Simulation summary

We ran RPBE//r²SCAN+rVV10 on the removal of one surface atom as SiBr4(g) on initially bare Si(100), with buckled dimers (p(2×2)), after adsorbing 5.1 Br per nm² (1.18 nm² cell) (remark: not checked against measurements; an upper bound) and found that its removal energy (at the easiest site found, with any ligands taken from the surface) is 4.62 eV.